Calculated properties

| formula | symmetry | system | functional | remark | result |
|---|---|---|---|---|---|
| monoclinic Zn5Pd2Mg | C2/m, monoclinic | - | r2SCAN meta-GGA | - | V/N 15 Å^3/atom |
| tetragonal GaAu2Ba5 | I4/mcm, tetragonal | neutral gallium monovacancy, 32-atom cell | DFT (PBEsol) | - | DOS near EF (about ±0.4 eV) 1.040 states/eV per atom |
| triclinic Au5Ni13Li2 | P1, triclinic | close pair | r2SCAN meta-GGA | - | DOS near EF (about ±0.4 eV) 0.944 states/eV per atom; spin polarization near EF -67.03 %; total magnetization of the cell 8.472 Bohr magnetons; largest local spin magnetic moment μ_spin 0.806 Bohr magnetons |
| rhombohedral Al3Ga4Sb7 | R3, rhombohedral | - | DFT (PBEsol) | - | calculated largest eigenvalue gap in the neighborhood of the Fermi level 0.619 eV; calculated energy gap between occupied and unoccupied states 0.619 eV |
| monoclinic CuIr3 | C2/m, monoclinic | neutral iridium monovacancy (next to 4 Cu and 8 Ir), 36-atom cell, Ir-rich | PET-OMat-S (machine-learned potential) | - | E_form 1.5 eV |
| AgC4NH3I | P-1 | neutral I vacancy, 60-atom cell, from the pure elements | DFT-LDA | doubtful: it includes the strain energy of another functional's geometry | E_form 2.8 eV |
| NiZnAs | F-43m | In substituting for Zn, 1 in 8 | r2SCAN meta-GGA | - | DOS near EF (about ±0.4 eV) 0.396 states/eV per atom |
| rhombohedral Ti5C4O | R-3m, rhombohedral | substitutional nitrogen impurity at the carbon site (site 1 of 2), 1 in 16 | r²SCAN+rVV10 | - | DOS near EF (about ±0.4 eV) 0.376 states/eV per atom |
| cubic Al5Se8(001) slab | F-43m, cubic | 15.6 Å film | DFT (PBEsol) | - | DOS near EF (about ±0.2 eV) 0.382 states/eV per atom |
| ReB2-type RuB2(10-10) slab | - | 7.5 Å film | DFT-LDA | - | work function φ 5.3 eV |
| orthorhombic W12MoNb2Ta | Fmmm, orthorhombic | - | HSE06 hybrid DFT | doubtful: it includes the strain energy of another functional's geometry | energy relative to the composition-weighted average of NbMoW6 and TaNbW6 in their Pmmm forms -0.223 meV/atom |
| rhombohedral Al3Ga2InP6 | R3, rhombohedral | - | r2SCAN meta-GGA | - | crystal density 3.404 g/cm3; mean nearest-neighbor separation 2.377 Å; lattice parameter a 6.763 Å; c-axis lattice parameter 19.25 Å; mean nearest-neighbour (NN) distance of phosphorus for a coordination number of 4 2.398 Å |